Computed values

Q: What does ωB97M-V/SMD//B3LYP-D4 give for the first transition state for Ge-O bond cleavage by HF with H3O⁺ in the SiGe cluster model GeH(SiH3)2-OH in water (3 further explicit waters, etchant at 1 mol/L, its parts already together, associative path; at this point: Ge-F forms and H transfer)?
A: The Ge–O(leaving group) Wiberg bond index is 0.44, the intrinsic atomic orbital (IAO) charge on the Ge center is 0.45 e, the intrinsic atomic orbital (IAO) charge of the departing oxygen is -0.70 e and the Wiberg bond order (WBO) of the forming germanium–fluorine bond is 0.19.

Q: What does ωB97M-V/SMD//B3LYP-D4 give for the first transition state in the aqueous cleavage of the Ge-O bond of Ge(OH)F2-OSiH3 (a cluster model of SiGe's oxide) by acid hydrolysis with H3O⁺ (3 further explicit waters, etchant at 1 mol/L, associative path; at this point: Ge-O forms)?
A: The Ge–O(leaving group) Wiberg bond index is 0.75, the intrinsic atomic orbital (IAO) charge on the Ge center is 1.91 e, the intrinsic atomic orbital (IAO) charge of the departing oxygen is -0.95 e and the Wiberg bond order (WBO) of the forming germanium–oxygen bond is 0.07.

Task: estimate the ωB97M-V/SMD//B3LYP-D4 result for the first intermediate in the aqueous cleavage of the Ge-O bond of Ge(OH)F2-OSiH3 (a cluster model of SiGe's oxide) by H3PO4 (3 further explicit waters, etchant at 1 mol/L, associative path; at this point: adduct).
Answer: Ge–O(leaving group) Wiberg bond index 0.75, intrinsic atomic orbital (IAO) charge on the Ge center 1.81 e and intrinsic atomic orbital (IAO) charge of the departing oxygen -0.97 e

Task: estimate the ωB97M-V/SMD//B3LYP-D4 result for the first transition state in the aqueous cleavage of the Ge-O bond of Ge(OGeH3)2(OH)-OGeH3 (a cluster model of GeO2) by H2O2 (keeping its O-O bond) (3 further explicit waters, etchant at 1 mol/L, associative path; at this point: Ge-O forms and 2 H transfers).
Answer: Ge–O(leaving group) Wiberg bond index 0.67, intrinsic atomic orbital (IAO) charge on the Ge center 1.68 e, intrinsic atomic orbital (IAO) charge of the departing oxygen -0.90 e and Wiberg bond order (WBO) of the forming germanium–oxygen bond 0.42